DFT results

crystal	space group	theory	exciton binding energy Eb (Wannier–Mott model) [eV]	exciton Bohr radius (Wannier-Mott model) [Å]
indium selenide bromide	#14	the Wannier-Mott model (on r²SCAN's masses and permittivity)	0.097	13.6
As2 Cd1 Hg1 P2	#5	the Wannier-Mott model (on r²SCAN's masses and permittivity)	0.008	70.6
Al1 Br1 Se1	#160	the Wannier-Mott model (on r²SCAN's masses and permittivity)	0.152	11.5